DFT results

Sn$_{11}$As$_4$ in F$\bar{4}$3m / r²SCAN+rVV10 / volume: 32.7 Å³/atom
ZrHgCd$_2$ in P4/mmm / r2SCAN / volume: 21.1 Å³/atom
RbLuZnF$_6$ in Imma / PBE0 / volume: 18.5 Å³/atom
ZrAu$_3$ in Pmmn / r²SCAN+rVV10 / volume: 18.0 Å³/atom